Calculated properties

Calculations on the F_O defect in amorphous InGaZnO<sub>4</sub> (at an O site originally bonded to Ga at 1.86 Å, Ga at 1.90 Å, Zn at 2.06 Å, In at 2.29 Å) with DD-PBE0 (remark: a learned potential made the glass; not checked against measurements; one site in one model; the ion has left its site, so it's more like an interstitial near a neutral vacancy) yield a charge-state transition level (+/-) under the CBM of -0.25 eV.